| Compound | Symmetry | System | Method | Remark | Result |
|---|---|---|---|---|---|
| amorphous Al2O3 on amorphous InGaZn4O7 | - | added C atom (bonded to 1 O at 1.18 Å and 2 Zn at 2.15 to 2.21 Å; 2.2 Å into the amorphous InGaZn4O7 from the interface) at C on O's site with added H (charge +4; spin moment 1 μB; 1.6 Å into the amorphous InGaZn4O7 from the interface) in a stack | HSE06 | one small model of the interface; includes a wider rearrangement of the stack; a lower structure may be missing | ground-state intrinsic atomic orbital charge q_IAO of C -0.25 e |
| the gas-phase reaction Ir(Me-amd)(chd) → Ir(chd) + Me-amd | - | Me-amd: N,N'-dimethylacetamidinato, chd: 1,3-cyclohexadiene | ωB97M(2)//PBE0-D3(BJ) | not checked against measurements | bond dissociation energy at 298 K (as an enthalpy) 498.3 kJ mol⁻¹ |
| amorphous InGaZnO4 | - | O atom (bonded to 2 In and 2 Zn; 3.76 Å from the defect) at an O vacancy (charge 0; the missing O was bonded to 1 In, 1 Ga and 1 Zn; nearest metals Ga at 1.8 Å, In at 2.1 Å, Zn at 2.4 Å, Ga at 2.8 Å and Ga at 3.2 Å) | LAK on r2SCAN geometries | such values missed their lab check; a learned potential made the glass; it may ionize in a larger cell | ¹⁷O quadrupolar coupling constant C_Q -1.71 MHz |
| W(CO)6 adsorbed on Si(100)-(2×1), with one H on each dimer atom | - | coverage 0.85 per nm², intact | r2SCAN+rVV10 | - | net atoms-in-molecules (Bader) charge on the adsorbate -0.05 e; E_vac(after adsorption) − E_vac(before adsorption) -0.02 eV |
| Si-N cleavage reaction in silicon nitride wet etching by aqueous HF₂⁻ (model cluster Si(NHSiH₃)₂F-NHSiH₃) | - | 3 additional explicit water molecules, 1 M etchant, associative mechanism | ωB97M-V/SMD//B3LYP-D4 | this method missed its lab check | ΔGPC relative to isolated reactants (T = 25 °C) -46.8 kJ mol⁻¹ |
| the aqueous cleavage of the W-O bond of WO2(OH)-OWO2OH (a cluster model of WO3) by acetic acid | - | 3 further explicit waters, etchant at 1 mol/L, a path on which the metal first binds the new group | LC-ωPBE-D3(BJ)/SMD//B3LYP-D4 | this method missed its lab check; no saddle was found, so a constrained structure stands in for it; includes the metal's uptake of water; the metal may hold too few waters; forms with a further bridge, which can be much lower, were left out | TS3 free energy vs. free reactants (W-O bond rupture, 25 °C) 16.7 kJ mol⁻¹ |
| thermal PtSi ALD on PtSi(011) (Si termination, b < a < c) with Pt(CH₃)₂(CO)₂ precursor followed by SiH₂I₂ co-reactant | - | doses: 10 Pa for 2 s then 100 Pa for 10 s, with 5 s purges | a mean-field microkinetic model on RPBE//rev-vdW-DF2 (worse than guessing on published processes) | this model missed its lab check; growth from the precursor alone may be false; the model has no sink for the precursor's carbon, so any that stays limits growth; saturation is unsure, as dense layers rebuild the surface; no growth of PtSi, with solid C favoured; that may be false, as this functional puts deposition too far uphill | net per-cycle Pt growth at 100 °C 0.00 atoms/nm²; net per-cycle Si growth at 100 °C 0.00 atoms/nm²; net per-cycle Pt growth at 200 °C 0.00 atoms/nm²; net per-cycle Si growth at 200 °C 0.00 atoms/nm² |
| wurtzite GaN doped with 4.17% Gd on the cation sites | - | zero stress, one Ga₄₆Gd₂N₄₈ SQS supercell, coherent switching path through the planar layered-hexagonal structure | PBEsol | not checked against measurements | polarisation switching barrier 434.6 meV per formula unit; energy difference between the reversed and initial states at fixed dopant positions 0.0 meV per formula unit |
| second TS in the aqueous Ge-Sn bond-breaking reaction between HF and the GeF₃-SnH₃ cluster model of GeSn | - | 3 further explicit waters, etchant at 1 mol/L, associative path; at this point: Ge-F forms and H transfer | B3LYP-D4/C-PCM | - | internuclear distance of the scissile Ge–Sn bond to the leaving group 2.630 Å; magnitude of the imaginary wavenumber 154 cm⁻¹; forming Ge–F bond distance 2.162 Å; ∠(forming bond, bond to LG) 176 ° |
| gaseous CN | - | name: cyano radical | ωB97M-V//ωB97X-D3(BJ) | - | ΔE for cation relaxation from the neutral equilibrium structure -0.19 eV; anion relaxation energy (E_relaxed − E_neutral geometry) 0.00 eV |
| HCl on amorphous Al₂O₃ bearing 7.2 nm⁻² F | - | adsorbed without dissociation, 0.90/nm² | ωB97M-V//r2SCAN+rVV10 | not checked against measurements; one small patch, and a learned potential made the glass; the surface is metastable, as it has a lower form; a bond of the surface opens | energy of adsorption, negative when adsorption is favorable -0.59 eV |
| aqueous [RuF4(H2O)2] | - | octahedral, triplet | ωB97M-V/SMD//B3LYP-D4 with no outer waters | - | lowest Ru–F WBI 0.54; Ru–F Wiberg bond index (highest value) 0.61; Ru–OH2 Wiberg bond index 0.34 |
| cubic Y2O3 | Ia-3 | Al on Y's site next to a vacancy of Y, charge -3, C1 symmetry, further mode above the host's phonon bands: the highest of 2, largest on an O with 3 Y as neighbours | r2SCAN | - | harmonic wavenumber ν̃ 660 cm⁻¹ |
| InP(110) + 4.1 Cl/nm² (adsorbed on the bare surface) | - | reaction HCl(g) → Cl(surface) + 1/2 H2(g), surface unit cell of 1.47 nm² | rev-vdW-DF2//r2SCAN+rVV10 | r2SCAN+rVV10 missed its lab check on metals; a rebuilt layer, which a real surface needn't reach | average reaction energy from zero to this coverage -0.99 eV |
| gaseous SnH(vinyl)⁻ | - | doublet, anion of: hydrido(vinyl)tin | ωB97X-D3(BJ) | - | vibrational zero-point energy 1.236 eV; smallest harmonic wavenumber 124 cm⁻¹; highest normal-mode frequency (harmonic) 3140 cm⁻¹ |
| a single Ag adatom on one layer of pseudomorphic Ag on Ru(0001) | - | - | transition-state theory on RPBE with r2SCAN+rVV10's prefactor | not checked against measurements; the added element's arrangement is assumed; only a scale, as the barrier is under 3 kT | adatom hop rate per path along the easy diffusion direction at 25 °C 4.7e+11 s⁻¹; adatom hop rate per path along the easy diffusion direction at 100 °C 5.7e+11 s⁻¹; adatom hop rate per path along the easy diffusion direction at 250 °C 7e+11 s⁻¹; adatom hop rate per path along the easy diffusion direction at 400 °C 7.9e+11 s⁻¹ |
| NH₂- and NH-covered beta-phase Si₃N₄(0001) (6.0 and 6.0 per nm², respectively) | - | surface N atom (bonded to H and Si, and to Si of the adsorbate; donating an H bond to N; level with the adsorbate-free surface's top heavy atom) beside the adsorbed product of the step N-H* + SiH2I2 → N-SiH2I* + HI, adsorbed at an areal density of 0.67/nm² | HSE06 ΔSCF on r2SCAN+rVV10 geometries | its lab check passed, but had no case like this; the product may have lower forms | N 1s XPS binding energy referred to the vacuum level of the surface before adsorption and calibrated to a single measured peak 401.57 eV; N 1s relative binding energy (substrate line set to zero) 1.14 eV |
| N dangling bond (backed by two Si) near the interface of SiO2 on Si3N4 (model 2) | - | 1.2 Å into the a-Si₃N₄ from interface 2 | HSE06 | one site in one model | total spin magnetisation in charge state +1 0.00 μB; length of the shortest bond formed by the N atom, with N, in the +1 charge state 1.702 Å; IAO charge of the N atom, charge state +1 -0.70 e |
| Cu segregant at the O-terminated Rh(111)/SiO₂(0001) coincidence interface (SiO₂ as α-quartz) | - | solute at the most open of the Rh sites, 0.81 nm² of interface per solute, matching 13:4 surface unit cells, rotated 13.9°, SiO₂ at -1.5% and -1.5% strain | r2SCAN | not checked against measurements; an idealized interface, with no sites tried inside the SiO2 | solute segregation energy, referenced to a substitutional site in bulk Rh (negative values favour segregation) -0.55 eV |
| gaseous CoHF | - | - | ωB97M-V//PBE0-D3(BJ) | - | ground-state spin multiplicity 4 |
| amorphous In-Ga-Zn-O (In:Ga:Zn = 4:2:3) | - | O atom (bonded to 2 In, 1 Ga and 1 Zn; to 1 In, 1 Ga and 1 Zn without the defect; 2.61 Å from the defect) at an O vacancy holding two H (charge 0; as two H on metals; the missing O was bonded to 3 In and 1 Zn; nearest metals Zn at 2.1 Å, In at 2.2 Å, In at 2.3 Å, In at 2.5 Å and Zn at 3.1 Å) | LAK on r2SCAN geometries | such values missed their lab check; a learned potential made the glass | ¹⁷O quadrupolar coupling constant C_Q 2.03 MHz |
| rearranged form of fluorinated rutile TiO2(110), with terminal F and bridging F, after replacing 1.7 O per nm² by 2 F each | - | surface unit cell of 1.15 nm² | RPBE//r2SCAN+rVV10 | a rebuilt layer, which a real surface needn't reach; sensitive to the slab's thickness | vacuum-level shift ΔE_vac from the unmodified surface, with the slab-interior potential as reference 0.00 eV |
| amorphous Ga-Zn-O with Ga:Zn = 1:5 | - | O atom (bonded to 4 Zn; 3.01 Å from the defect) at an O vacancy holding two H (charge +2; as one H on metal and a hydroxyl; the missing O was bonded to 4 Zn; nearest metals Zn at 2.1 Å, Zn at 2.2 Å, Zn at 2.3 Å, Zn at 2.8 Å and Zn at 3.7 Å) | r2SCAN | not checked against measurements; a learned potential made the glass; without the cell's charged background, about 0.2 eV higher per unit of positive charge; with the core hole its sign may differ | O 1s binding energy shift without final-state effects, relative to the O average in the defect-free film 0.20 eV; initial-state O 1s core-level shift (CLS) from the same atom's binding energy in the pristine structure -0.14 eV |
| amorphous Al2O3 between W(110) electrodes with 6.2 more O per nm² | - | W atom (bonded to 14 W at 2.71 to 3.20 Å; 4.4 Å into the electrode from the electrode's outer plane) in a stack | r2SCAN | one small model of the interface; the stack has a lower, rebuilt form | Bader charge on W in the ground state 0.02 e |